CuAu-I ordered InGaAs2 in P-4m2, Te on As's site next to a vacancy of In, an ordered alloy, in its lowest form at each charge / HSE (remark: it may have changed its form; not checked against measurements) / strain-induced shift in formation energy under +2% in-plane biaxial strain on (001), q = -1, E$_{F}$ = E$_{VBM}$ 187 meV
beta-gallium oxide in C2/m, magnesium-calcium pair (Mg$_{\mathrm{Ga}}$–Ca$_{\mathrm{Ga}}$), in its lowest form at each charge / HSE (remark: the pair may not be bound; the supercell may bias an open shell's anisotropy; a charge isn't stable at this strain; not checked against measurements) / strain-induced shift in formation energy under +2% in-plane biaxial strain on (001), q = -1, E$_{F}$ = E$_{VBM}$ -728 meV
monoclinic hafnium oxide in P2$_{1}$/c, strontium-carbon pair (Sr$_{\mathrm{Hf}}$–C$_{\mathrm{O}}$), in its lowest form at each charge / HSE (remark: a charge isn't stable at this strain; not checked against measurements) / strain-induced shift in formation energy under +2% in-plane biaxial strain on (001), q = -2, E$_{F}$ = E$_{VBM}$ -663 meV
hexagonal gallium nitride, vacancy-scandium pair (Va$_{\mathrm{N}}$–Sc$_{\mathrm{Ga}}$), in its lowest form at each charge / HSE (remark: the spin is unsure; a charge isn't stable at this strain; not checked against measurements) / strain-induced shift in formation energy under +2% in-plane biaxial strain on (001), q = -1, E$_{F}$ = E$_{VBM}$ -226 meV
HfZrO4 in Pc, Sr on Hf's site next to Ti on Hf's site, an ordered alloy, in its lowest form at each charge / HSE (remark: the pair may not be bound; the supercell may bias an open shell's anisotropy; it may have changed its form; not checked against measurements) / strain-induced shift in formation energy under +2% in-plane biaxial strain on (001), q = -4, E$_{F}$ = E$_{VBM}$ -458 meV